formula; theory; remark; ΔE‡ from the separately adsorbed reactants [eV]
step in which adsorbed RuF5 and adsorbed AlCl2 react to give adsorbed RuF4 and adsorbed AlCl2F on Al/Ru-terminated RuAl(110); rev-vdW-DF2; this method missed its lab check; 0.35